Calculated properties

Hf4 Ni1 P1(101) slab [No. 124], film 4.0 angstroms in thickness
functional: DFT (PBEsol)
electron work function: 3.75 eV

Ge1 O6 Ti2 [No. 5]
functional: MACE-MPA-0 (machine-learned potential)
arithmetic mean of the Voigt and Reuss shear moduli: 17.02 GPa
Hill-averaged Young's modulus: 39.49 GPa
maximum zone-centre vibrational frequency of the computational cell: 882.2 cm⁻¹
ΔH$_{mix}$ relative to GeO$_2$ (P3121) and TiO$_2$ (P3121): -7.791 meV per atom

ordered Mg$_{0.5}$Cd$_{0.5}$Te [No. 160], phosphorus substitutional on tellurium (P$_\text{Te}$) (next to 3 Cd and 1 Mg), in-plane biaxial strain of +0.75%, (0001) orientation (pseudocubic {111}), 1-in-14 substitution
functional: DFT (PBEsol)
a-axis length: 4.613 Å
lattice constant c: 21.90 Å
average distance from the impurity site to the 4 nearest atoms: 2.510 Å
per-atom volume change ΔV/V$_0$: -1.320 %

Hf2 S8 Sn1 Zr1 [No. 10]
functional: PBE+D3(BJ)
theoretical HOMO-LUMO energy gap ΔE$_{HL}$: 0.000 eV

Co2 Ni1 Si3 Ti3(110) slab [No. 38], film 3.5 angstroms in thickness
functional: DFT (PBE)
electron work function: 3.85 eV

Ag1 F4 Na3 [No. 221]
functional: PBE+D3(BJ)
remark: doubtful: it includes the strain energy of another functional's geometry
formation energy per atom: -2.29 eV per atom

Cd3 S1 Se2 [No. 8], bromine substitutional on selenium (Br$_\text{Se}$) (site 2 of 4), 8.33% Br doping
functional: DFT (r2SCAN)
a-axis length: 15.90 Å
lattice parameter b: 4.296 Å
lattice constant c: 10.26 Å
average distance from the impurity site to the 4 nearest atoms: 2.898 Å
per-atom volume change ΔV/V$_0$: 1.766 %

Hf1 Mg1 O3 [No. 161]
functional: PW91
remark: doubtful: it includes the strain energy of another functional's geometry
formation energy per atom: -3.21 eV per atom